First-principles data

Crystal  Symmetry  Case  Method  Total magnetic moment per atom [μB/atom]
orthorhombic RuIr2NbO8  Cmm2  +0.8% strain applied along the [001] axis  GGA-PBE  0.1